PbSnCd₂Se₄ in R3m, #160 by r2SCAN (remark: doubtful: the gap is so narrow that the bands may be inverted) => mean electron effective mass 0.18 m_e
Pu3Cd in P4mm by HSE12s => density of states within about 0.4 eV of the Fermi level 0.668 states/eV per atom, largest spin moment on one atom 4.414 μB
Co₅Ge₂Si₃ in P2/m, #10 by WC => net magnetic moment 0.2 μB/atom
C₁₄H₄S₁₂ in P1̄, #2, +3% uniaxial strain along [010] by r2SCAN+D3(BJ) (remark: doubtful: the cells may differ in a second way, such as a distortion that only some of them made, so their differences needn't come from the stated change) => calculated smallest direct gap 1.184 eV
Be₂HgSSe₂ in Cmc2₁, #36 by r2SCAN => volume 20 Å³/atom
LaCuAg3Si2 in Amm2, +3% biaxial strain in the (001) plane, other dimensions held by vdW-DF2 => density of states within about 0.2 eV of the Fermi level 0.368 states/eV per atom
Mg₂SnHg₂S₅ in R3m, #160, at 8 GPa by r2SCAN => volume 19 Å³/atom
MnCo₄Pd in P3m1, #156 by r2SCAN => net magnetic moment 1.9 μB/atom